At the rev-vdW-DF2 level, trigonal ZrPdTe4 (P-3m1) shows a mean density of states in a window of roughly ±0.4 eV centred on EF of 0.464 states/eV per atom.
At the DFT (PBEsol) level, a neutral missing Si atom (site 5 of 7) in triclinic Si7C4Ge3 (P1) (28-atom cell) shows a mean density of states in a window of roughly ±0.4 eV centred on EF of 0.163 states/eV per atom.
At the r2SCAN meta-GGA level, a P atom occupying a Se lattice site (site 2 of 2) in orthorhombic Sc4Se3S (Cmmm) (1 in 12) shows a mean density of states in a window of roughly ±0.4 eV centred on EF of 0.502 states/eV per atom.
According to DFT (PBEsol), Nb substituting for Ta in TaMo6 (R-3) (1 in 5) has a mean density of states in a window of roughly ±0.4 eV centred on EF of 0.555 states/eV per atom.
According to HSE06 hybrid DFT, monoclinic Zr5TaRu8Ga2 (P2/m) has a mean density of states in a window of roughly ±0.4 eV centred on EF of 0.220 states/eV per atom.
At the HISS level, a neutral Ni-on-Sb antisite (4-fold site) in La2IrNi4Sb3 (P-4m2) (30-atom cell) shows a mean density of states in a window of roughly ±0.4 eV centred on EF of 0.530 states/eV per atom.
According to HISS, cubic Ba2SnBiO6 (Fm-3m) has a mean density of states in a window of roughly ±0.4 eV centred on EF of 0.087 states/eV per atom.
At the DFT (PBEsol) level, a Mn atom occupying a Co lattice site in fct CoPt (12.5% Mn) shows a mean density of states in a window of roughly ±0.4 eV centred on EF of 1.171 states/eV per atom, a spin polarization around the Fermi energy of -45.44 %, a total magnetic moment per cell of 19.38 Bohr magnetons and a largest local magnetic moment (spin contribution) of 3.420 Bohr magnetons.
At the DFT-LDA level, trigonal IrAg2CuAl4 (P3m1) shows a mean density of states in a window of roughly ±0.4 eV centred on EF of 0.246 states/eV per atom.
According to DFT (PBEsol), orthorhombic Mo2Si3C5 (Imm2) has a mean density of states in a window of roughly ±0.4 eV centred on EF of 0.405 states/eV per atom.
At the DFT (PBEsol) level, a neutral missing Sn atom in tetragonal La2Ga2Sn (P4/mbm) (30-atom cell) shows a mean density of states in a window of roughly ±0.4 eV centred on EF of 0.733 states/eV per atom.
According to HSE06 hybrid DFT, orthorhombic ZrVCuAgGa4 (Pmm2) (remark: doubtful: the cells may be in different spin or electronic states, so their differences needn't come from the stated change) has a mean density of states in a window of roughly ±0.4 eV centred on EF of 0.423 states/eV per atom and a formation energy referenced to the P4mm phases of ZrVCu2Ga4 and ZrVAg2Ga4 of 56.59 meV atom⁻¹.
At the r2SCAN meta-GGA level, orthorhombic W3Mo2GeSi9 (Fmm2) shows a mean density of states in a window of roughly ±0.4 eV centred on EF of 0.105 states/eV per atom.
According to r2SCAN+rVV10, a neutral Cd-on-Mn antisite (6-fold site) in Mn7CdO12 (Im-3) (40-atom cell) has a mean density of states in a window of roughly ±0.4 eV centred on EF of 0.115 states/eV per atom, a spin polarization around the Fermi energy of 99.97 %, a total magnetic moment per cell of 49 Bohr magnetons and a largest local magnetic moment (spin contribution) of 3.476 Bohr magnetons.
At the HISS level, Cu5SbAs2Se8 (P1) (far pair) shows a mean density of states in a window of roughly ±0.4 eV centred on EF of 0.298 states/eV per atom.
At the MS0 level, GeSi3C (R-3m) shows a mean density of states in a window of roughly ±0.4 eV centred on EF of 0.041 states/eV per atom.